Computed values

gaseous InBr3(NHMe2), name: tribromo(dimethylamine)indium | CCSD(T)//ωB97X-D3(BJ) (remark: not checked against measurements) | IE_v 10.15 eV | adiabatic IE to a weakly bound cationic complex of fragments 9.24 eV | vertical electron affinity 0.25 eV | EA_ad 1.47 eV | anion VDE 2.56 eV